1. SiGe3O8 (C2): optB88-vdW harmonic average of the effective mass of holes over crystal directions 2.829 m_e
2. strontium diiodide (SrI2) (Fm-3m, #225), (001)-plane biaxial strain: -1.5%: DFT (PBE) harmonic average of the effective mass of holes over crystal directions 0.601 m_e, energy relative to the unstrained structure 4.379 meV per atom, mean in-plane stress (negative in compression) -0.859 GPa
3. ordered Sn0.25Ge0.75O2 (Immm, #71): DFT (PBEsol) harmonic average of the effective mass of holes over crystal directions 1.328 m_e
4. scandium aluminum nitride Sc5AlN6 (C2/m, #12): mBJ harmonic average of the effective mass of holes over crystal directions 0.447 m_e